{"compound": "orthorhombic Ag2Cu3Pt4", "space_group": "Imm2", "method": "PET-OMat-S (machine-learned potential)", "bulk modulus B [GPa]": 164}
{"compound": "tetragonal CaCoCuSi2", "space_group": "I-4m2", "method": "GGA-PBEsol", "bulk modulus B [GPa]": 113}